{"formula": "α-cristobalite SiO2(101) with 4.9 single silanols per nm²", "case": "gain peak (mostly the O-H stretch of weakly hydrogen-bonded OH bonded to Hf and Si) in the infrared difference spectrum (after less before, reacting groups only, field normal to the surface, 20 cm-1 line width) of the step Ga-O-H* + HfCl4 → Ga-O-HfCl3* + HCl (earlier: GaMe3 binds at O-H and loses Me as CH4, then H2O replaces the grafted group's Me with OH, releasing CH4 (twice)), 1.6 nm² cell", "xc": "r²SCAN+rVV10", "remark": "such values missed their lab check in r2SCAN+rVV10; the product may have lower forms", "harm. freq. [cm-1]": 3526}